Formula  System  Functional  Result
non-polar orthorhombic (Pbcn) ZrO2 with Se on 3.12% of the anion sites  fully relaxed Zr32O62Se2 supercell  r2SCAN+rVV10  effective coordination number of Zr 5.6; average bond length l_av of Zr 2.105 Å; effective coordination number of O 2.9; average bond length l_av of O 2.103 Å; effective coordination number of Se 3.9; average bond length l_av of Se 2.612 Å
ZrO2 with the antipolar Pbca structure  in-plane lattice fixed to the polar phase's (011) plane at 0% biaxial strain, most stable orientation of this phase  r2SCAN+rVV10  effective coordination number of Zr 6.8; average bond length l_av of Zr 2.151 Å; effective coordination number of O 3.5; average bond length l_av of O 2.149 Å